Calculated properties

Q: What does DFT (r2SCAN) give for LaPtGe in I4_1md, tetragonal?
A: The % change in a per 1% change in cell volume is 0.41 and the percent expansion of the c axis for 1% volume expansion is 0.19.

Q: What does DFT (r2SCAN) give for Zr9Mo4O3 in P63/mmc?
A: The % change in a per 1% change in cell volume is 0.37 and the percent expansion of the c axis for 1% volume expansion is 0.26.

Q: What does DFT (r2SCAN) give for B27-TiB?
A: The % change in a per 1% change in cell volume is 0.33, the per cent change in b-axis length for a unit-cell volume change of 1 per cent is 0.30 and the percent expansion of the c axis for 1% volume expansion is 0.37.

Q: What does DFT (r2SCAN) give for L10 MnGa?
A: The % change in a per 1% change in cell volume is 0.31 and the percent expansion of the c axis for 1% volume expansion is 0.38.

Task: estimate the DFT (r2SCAN) result for rhombohedral BaTiO3 in R3m, rhombohedral.
Answer: % change in a per 1% change in cell volume 0.30 and percent expansion of the c axis for 1% volume expansion 0.39

Task: estimate the DFT (r2SCAN) result for CrRhAs in P-62m, hexagonal.
Answer: % change in a per 1% change in cell volume 0.29 and percent expansion of the c axis for 1% volume expansion 0.43

Task: estimate the r2SCAN+rVV10 result for Ag2ZnGeTe4 in I-4, tetragonal.
Answer: % change in a per 1% change in cell volume 0.31 and percent expansion of the c axis for 1% volume expansion 0.38